PET-OMat-S (machine-learned potential) gives LiAgB2Ge2 in P-3m1, no. 164 a formation energy of 0.28 eV/atom.

SevenNet-l3i5 (machine-learned potential) predicts that Ti3Co3GeSi2 in P-6, no. 174 has a formation energy of -0.77 eV/atom.

r2SCAN meta-GGA predicts that stannite Cu2HgSiTe4 has a formation energy of -0.15 eV/atom.

PW91 gives K2SbNbO6 in Fm-3m (remark: doubtful: it includes the strain energy of another functional's geometry) a formation energy of -2.03 eV/atom.

MACE-MPA-0+D3(BJ) (machine-learned potential) predicts that ordered Sn0.5Si0.5O2 in P-3m1, no. 164 has a formation energy of -2.00 eV/atom.

r2SCAN meta-GGA predicts that GeBi2S2Te2 in Imm2, no. 44 has a formation energy of -0.15 eV/atom.

SevenNet-l3i5 (machine-learned potential) predicts that CsInZr2O6 in P4/mmm, no. 123 has a formation energy of -2.27 eV/atom.

PBE+U gives Sr8CaEuSi6 in I4/m, no. 87 a formation energy of -0.41 eV/atom.

r2SCAN+rVV10 gives BAlAsSb in Pmm2, no. 25 a formation energy of 0.10 eV/atom.

r2SCAN meta-GGA gives MnCo3 in P-6m2 (remark: doubtful: it includes the strain energy of another functional's geometry) a formation energy of 0.12 eV/atom.

DFT-LDA gives PbBi2SnO6 in R3 a formation energy of -1.58 eV/atom.

DFT (PBE) predicts that Tb9Mo4Fe in P6_3/mmc, no. 194 has a formation energy of 0.17 eV/atom.